When tricarbonyl(trimethylenemethane)ruthenium adsorbed on a full inhibitor layer of (dimethylamino)dimethyl(octyl)silane (bound by SiMe2(nOct)(NMe2) + H* → SiC10H23* + C2H7N; 0.7 per nm²) on methylated amorphous SiO₂ as a model for SiOCH, with 2.8 Si–CH₃ nm⁻² and 1.4 OH nm⁻² (1.45 nm² cell) is calculated with transition-state theory on HSE06-D3(BJ)//r2SCAN+rVV10 (remark: not checked against measurements; one patch of a glass that a learned potential made; the slab may have a lower form; with estimated vibrations), the log10 of the rate constant of molecular desorption in s⁻¹ (150 °C) is 12.0.
When tricarbonyl(trimethylenemethane)ruthenium adsorbed on a full inhibitor layer of aniline (bound by aniline → C6H6N* + ½ H2; 5.4 per nm²), less one molecule per cell, on clean Cu(111) surface (1.48 nm² cell) is calculated with transition-state theory on optB88-vdW//r2SCAN+rVV10 (remark: not checked against measurements; with estimated vibrations), the log10 of the rate constant of molecular desorption in s⁻¹ (150 °C) is 11.3 and the log10 of the rate constant of molecular desorption in s⁻¹ (250 °C) is 12.5.
We ran transition-state theory on optB88-vdW//r2SCAN+rVV10 on HfCl4 adsorbed on a full inhibitor layer of pivalic acid (bound by tBuCOOH + NH2* → C5H9O2* + NH3; 3.4 per nm²) on a-Si₃N₄ slab terminated by NH₂ (4.3 nm⁻²) and NH (4.3 nm⁻²) (1.16 nm² cell) (remark: not checked against measurements; one patch of a glass that a learned potential made; the slab has a lower form; with estimated vibrations) and found that its log10 of the rate constant of molecular desorption in s⁻¹ (150 °C) is 11.8 and its log10 of the rate constant of molecular desorption in s⁻¹ (250 °C) is 12.7.
We ran transition-state theory on optB88-vdW//r2SCAN+rVV10 on dicarbonyl(methylcyclopentadienyl)(nitrosyl)molybdenum adsorbed on a full inhibitor layer of (dimethylamino)trimethylsilane (bound by SiMe3(NMe2) → SiC5H14N* + ½ H2; 2.0 per nm²) on clean Mo(110) surface (1.54 nm² cell) (remark: not checked against measurements; it binds more strongly between the inhibitors; with estimated vibrations) and found that its log10 of the rate constant of molecular desorption in s⁻¹ (150 °C) is 11.4 and its log10 of the rate constant of molecular desorption in s⁻¹ (250 °C) is 12.7.
We ran transition-state theory on HSE06-D3(BJ)//r2SCAN+rVV10 on (cyclopentadienyl)tris(dimethylamido)hafnium adsorbed on H-capped silicon (100)-(2×1) surface, one H on each atom of the dimers (1.18 nm² cell) (remark: not checked against measurements) and found that its log10 of the rate constant of molecular desorption in s⁻¹ (150 °C) is 10.6 and its log10 of the rate constant of molecular desorption in s⁻¹ (250 °C) is 12.2.
We ran transition-state theory on optB88-vdW//r2SCAN+rVV10 on H2 adsorbed on TiN(111) with NH adsorbed at full coverage in the would-be N positions of the next layer (0.93 nm² cell) (remark: not checked against measurements) and found that its log10 of the rate constant of molecular desorption in s⁻¹ (150 °C) is 12.9, its log10 of the rate constant of molecular desorption in s⁻¹ (250 °C) is 12.9, its log10 of the rate constant of molecular desorption in s⁻¹ (350 °C) is 12.8 and its log10 of the rate constant of molecular desorption in s⁻¹ (450 °C) is 12.8.
We ran transition-state theory on optB88-vdW//r2SCAN+rVV10 on tetrakis(ethylmethylamido)hafnium adsorbed on a full inhibitor layer of ethanol (bound by EtOH → C2H5O* + ½ H2; 5.7 per nm²), less one molecule per cell, on clean Ru(0001) surface (1.57 nm² cell) (remark: not checked against measurements; with estimated vibrations) and found that its log10 of the rate constant of molecular desorption in s⁻¹ (150 °C) is 10.1 and its log10 of the rate constant of molecular desorption in s⁻¹ (250 °C) is 12.1.
We ran transition-state theory on optB88-vdW//r2SCAN+rVV10 on tetrakis(dimethylamido)molybdenum adsorbed on a full inhibitor layer of (dimethylamino)trimethylsilane (bound by SiMe3(NMe2) → SiC5H14N* + ½ H2; 2.0 per nm²) on bare W(110) (1.48 nm² cell) (remark: not checked against measurements; with estimated vibrations) and found that its log10 of the rate constant of molecular desorption in s⁻¹ (150 °C) is 10.4, its log10 of the rate constant of molecular desorption in s⁻¹ (250 °C) is 12.0 and its log10 of the rate constant of molecular desorption in s⁻¹ (350 °C) is 13.0.
When H2 adsorbed on a full inhibitor layer of HCOOH (bound by HCOOH + OH* → CHO2* + H2O; 4.5 per nm²) on a-Al₂O₃ with a surface OH coverage of 7.2 per nm² (1.11 nm² cell) is calculated with transition-state theory on optB88-vdW//r2SCAN+rVV10 (remark: r2SCAN+rVV10 missed its lab check on layers' densities and losses; one patch of a glass that a learned potential made; the slab has a lower form), the log10 of the rate constant of molecular desorption in s⁻¹ (150 °C) is 12.5, the log10 of the rate constant of molecular desorption in s⁻¹ (250 °C) is 12.6, the log10 of the rate constant of molecular desorption in s⁻¹ (350 °C) is 12.7 and the log10 of the rate constant of molecular desorption in s⁻¹ (450 °C) is 12.7.
We ran transition-state theory on HSE06-D3(BJ)//r2SCAN+rVV10 on a full inhibitor layer of pyridine (bound by pyridine → pyridine*) on hydroxylated m-ZrO₂(1̄11) with 4.5 × 10¹⁴ bridging OH/cm² (1.33 nm² cell, 3.8 molecules per nm²) (remark: r2SCAN+rVV10 missed its lab check on layers' densities and losses; this layer may not form) and found that its log10 of the rate constant of molecular desorption in s⁻¹ (150 °C) is 5.7, its log10 of the rate constant of molecular desorption in s⁻¹ (250 °C) is 7.9, its log10 of the rate constant of molecular desorption in s⁻¹ (350 °C) is 9.3 and its log10 of the rate constant of molecular desorption in s⁻¹ (450 °C) is 10.4.
We ran transition-state theory on HSE06-D3(BJ)//r2SCAN+rVV10 on HfCl4 adsorbed on a full inhibitor layer of (dimethylamino)trimethylsilane (bound by SiMe3(NMe2) + H* → SiC3H9* + C2H7N; 2.5 per nm²) on NH₂/OH/NH-terminated amorphous Si₂N₂O (1.7, 3.4 and 3.4 groups/nm², respectively) (1.18 nm² cell) (remark: not checked against measurements; one patch of a glass that a learned potential made; the slab has a lower form; with estimated vibrations) and found that its log10 of the rate constant of molecular desorption in s⁻¹ (150 °C) is 11.0 and its log10 of the rate constant of molecular desorption in s⁻¹ (250 °C) is 12.4.
We ran transition-state theory on r2SCAN+rVV10 on tricarbonyl(trimethylenemethane)ruthenium adsorbed on a full inhibitor layer of acetylacetone (enol) (bound by Hacac + OH* → C5H7O2* + H2O; 3.3 per nm²) on a-HfO₂ with a surface OH coverage of 6.7 per nm² (1.19 nm² cell) (remark: not checked against measurements; one patch of a glass that a learned potential made; with estimated vibrations) and found that its log10 of the rate constant of molecular desorption in s⁻¹ (150 °C) is 12.4.